GGA-PBEsol predicts that Ti2InN (R3m, rhombohedral) has a basal-plane ρλ of 15.19 10⁻¹⁶ Ω m² and a ρλ product along [001] of 21.14 10⁻¹⁶ Ω m².

M05-2X gives Cd2YSbO6 (R3, rhombohedral) a theoretical minimum direct band gap of 6.940 eV.